Computed values

With PBE+D3(BJ), we obtain for monoclinic HfPtS4 [P2/m] a mean distance from the S site to its 3 nearest neighbours of 2.482 Å.

Calculations on trigonal Pt2S6Sn [P-31m] (biaxially strained by -2% in the (0001) plane) with PBE+D3(BJ) yield a volume of 20 Å³/atom.

Calculations on orthorhombic copper germanium telluride [Imm2] (biaxially strained by +2% in the (100) plane) with GGA-PBEsol yield a density of states within about 0.2 eV of the Fermi level of 0.198 states/eV per atom, an energy relative to the unstrained cell of 5.378 meV/atom and a mean in-plane stress, positive in tension of 1.667 GPa.

With GGA-PBEsol, we obtain for tetragonal ordered Ge0.25Si0.75 [P-4m2] (biaxially strained by +1% in the (100) plane) a lattice constant c of 5.534 Å, a density of 3.113 g/cm³, a mean distance to the nearest neighbour of 2.375 Å, a shortest distance from Si to its first shell of neighbours of 2.364 Å, a longest distance from Si to its first shell of neighbours of 2.408 Å and a strain normal to the (100) plane of -0.485 %.

With GGA-PBEsol, we obtain for trigonal ordered Ga0.5In0.5Sb [P3m1] a volume of 32 Å³/atom.

Calculations on hexagonal As3Cd4Cu [P-6m2] (pressure: 6 GPa) with GGA-PBEsol yield a calculated band gap of 0.0 eV.

With revPBE+SOC, we obtain for trigonal ordered Mg0.5Zn0.5S0.75Se0.25 [P3m1] (+2.4% (10-10) biaxial strain, out-of-plane dimension fixed) a hole mass (harmonic mean over directions) of 0.600 m_e.

With GGA-PBE, we obtain for monoclinic CdSSe2Zn2 [Cm] (ε_[100] = +0.5%, uniaxial) a lattice constant a of 13.63 Å, a lattice constant b of 4.062 Å, a lattice constant c of 5.790 Å, a density of 4.954 g/cm³, a mean distance to the nearest neighbour of 2.443 Å and a shortest distance from Cd to its first shell of neighbours of 2.568 Å.

Calculations on Al5PAs4 [R3m] with HSE yield a calculated smallest direct gap of 2.902 eV.

With LAK, we obtain for TaMo3N4 [P-3m1] a calculated band gap of 0.0 eV.

Calculations on orthorhombic CNZr2 [Pmmm] with LDA (VWN) (remark: doubtful: it includes the strain energy of another functional's geometry) yield an energy relative to the C2/m order of -2.234 meV/atom.

Calculations on orthorhombic CoGaInLa [Cmmm] with MACE-MPA-0 (machine-learned potential) yield a volume of 22 Å³/atom.